Computed values

At the RPBE level, Cl substituting for Rh at the Σ5 (310)[001] symmetric tilt grain boundary in CsCl-type RhAl (one solute atom per 0.84 nm²) (remark: not checked against measurements) shows a segregation energy from a substitutional site in bulk RhAl (negative if bound) (most stable site) of -1.97 eV.
At the r²SCAN-D4//ωB97X-D3(BJ) level, the gas-phase abstraction Ru(EtCp)(dmpd) + F → Ru(cyclo[C(CHCH3)CHCHCHCH])(dmpd) + HF (dmpd: 2,4-dimethylpentadienyl) (remark: the same calculation in ωB97M-V missed its lab check on transition metals' reaction enthalpies) shows a reaction enthalpy at 298 K of -204.4 kJ/mol.
According to r²SCAN ΔSCF on r²SCAN+rVV10 geometries, a surface C atom (bonded to 3 H, and to C of the adsorbate; 1.3 Å below the adsorbate-free surface's top heavy atom) beside reacted C2H2 (turned into C3H5 (with CH3 from the slab, on Si)) on trimethylsilylated α-cristobalite SiO₂(101) (2.4 OSiMe3/nm², 2.4 OH/nm²) (surface concentration Γ = 0.61 nm⁻²) (remark: its lab check passed, but had no case like this; one of several forms of this termination; other products may be lower) has a core-level C 1s binding energy (from the vacuum level of the adsorbate-free surface, calibrated to one measured line) of 289.34 eV.
At the rev-vdW-DF2 level, an ordered monolayer of the carboxylic acid C13H10O2 (R-COOH → RCOO* + H*, R = biphenyl-4-yl, H* on a surface anion) on clean rutile TiO₂(110) slab (grafting density 2.61 molecules/nm², 1 per simulation cell) (remark: not checked against measurements; sensitive to the slab's thickness) shows a reaction energy per molecule (from the uncoated surface and the gas, negative if favourable) of -2.18 eV and a reaction energy per area (from the uncoated surface and the gas, negative if favourable) of -5.7 eV/nm².
According to PBEsol on HSE06 geometries, a bismuth-for-zinc substitution (Bi_Zn) in ZnO (zinc(II) oxide) (charge +2, spin 1/2, about C3v symmetry, nucleus: O with 4 Zn at 1.98 to 2.07 Å, 3.16 Å from the atom with the most spin) (remark: another electronic state than HSE06's; not a gapped ground state in this method) has an isotropic ¹⁷O hyperfine coupling a of -2.06 MHz, an axial ¹⁷O hyperfine coupling b (A∥ = a + 2b) of -1.03 MHz, a quadrupole coupling eQVzz/h of ¹⁷O of 0.37 MHz and a net spin on the atom (in its Voronoi cell) of 0.012 electrons.
At the HSE06-D3(BJ)//r²SCAN+rVV10 level, the reaction Ca* + 2 HCl(g) + pyridine(g) → Ca vacancy holding 2 H + CaCl2(py)(g) (py = pyridine) at a top Ca atom (originally bonded to 5 O) on bare CaO(100) (1.37 nm² cell) (remark: not checked against measurements) shows an overall reaction energy per atom removed of -0.97 eV.
According to PBEsol ΔSCF on r²SCAN+rVV10 geometries, a Ti atom (in C4H13N2OTi; bonded to O and 2 N, and to 2 O of the surface) of the adsorbed product of the step O-Ti(NMe2)3* + H2O → O-Ti(NMe2)2(OH)* + HNMe2 (earlier: Ti(NMe2)4 binds at O-H and loses NMe2 as HNMe2) on amorphous Ta2O5 with 4.7 OH per nm² (coverage 0.79 per nm²) (remark: its lab check passed, but had no case like this; one small patch, and a learned potential made the glass; the surface is metastable, as it has a lower form; its calibration, in a metal, may not carry over; the product may have lower forms; less sure for a transition metal in a compound) has a core-level Ti 2p3/2 binding energy (from the vacuum level of the adsorbate-free surface, calibrated to one measured line) of 461.26 eV.
According to LAK ΔSCF on r²SCAN geometries, a Ga atom (neighbours O at 1.81, 1.86, 1.94 and 2.18 Å; H at 1.68 Å; nearest metal Ga at 2.95 Å; 1.68 Å from the defect) at an O vacancy holding two H (charge +2; as one H on metal and a hydroxyl; the missing O was bonded to 3 Ga; nearest metals Ga at 1.9 Å, Ga at 2.0 Å, Ga at 2.1 Å, Zn at 3.0 Å and Ga at 3.1 Å) in a-Ga-Zn-O (cation ratio Ga:Zn = 5:1) (remark: not checked against measurements; a learned potential made the glass; without the cell's charged background, about 0.2 eV higher per unit of positive charge) has a core-level Ga 2p binding-energy shift (relative to its element's mean in the defect-free film) of 0.33 eV.
At the DFT (PBEsol) level, perovskite BaTiO3 with 6 Nd for Ba and 6 Al for Ti in 8 formula units (one quasi-random cell, stress-free, space group Ama2) (remark: not checked against measurements; its symmetry isn't settled; one mode may be slightly unstable; 4f levels left out) shows a calculated band gap of 2.68 eV.
According to RPBE, interstitial I in Ni [Fm-3m] (ferromagnetic, I takes a site of Ni and pushes that atom out, under 1 bar of I2, if no compound forms) (remark: not checked against measurements; the lowest interstitial has a host atom off its site, which may take a high barrier to reach; in the undisturbed crystal it would dissolve less, bind to vacancies more strongly and perhaps move faster; the small cell strains the interstitial, raising its energy) has a log10 of the solubility in I atoms per host atom (100 °C) of -95.4, a log10 of the solubility in I atoms per host atom (400 °C) of -54.3 and a log10 of the solubility in I atoms per host atom (800 °C) of -35.1.
At the harmonic transition-state theory on RPBE//rev-vdW-DF2 level, Ni(CH₂CHCH₂)₂* → Ni(CH₂CHCH₂)(CH₂CHCH)* + H* on Si-terminated NiSi₂(111) with 7.8 H nm⁻² preadsorbed (cell cross-section 1.15 nm^2) (remark: the barrier may be too high, as the path starts above the reactants' lowest state; the layer rearranges into a higher form than its reference, and a lower one may exist; may be too fast, as any rise to the separated fragments isn't counted) shows a log10 of the reaction probability per collision from the gas (300 °C, if the layer doesn't block it) of -21.3.
According to r²SCAN molecular dynamics, one impact of a neutral 15 eV Ar atom on chlorinated monoclinic HfO2(-111), with 2.3 terminal Cl and 6.9 bridging Cl per nm² (incident along the normal, aimed at a point 0.1 Å from the highest atom, which is Cl, on a line that passes 0.07 Å from Cl 2.1 Å above the top and 0.70 Å from Hf 0.2 Å below the top, slab at 0 K) (remark: the total energy wasn't well conserved; one trajectory, not a mean) has a greatest recoil energy of any of the slab's O atoms of 0.48 eV, a greatest recoil energy of any of the slab's Hf atoms of 3.85 eV and a greatest recoil energy of any of the slab's Cl atoms of 7.39 eV.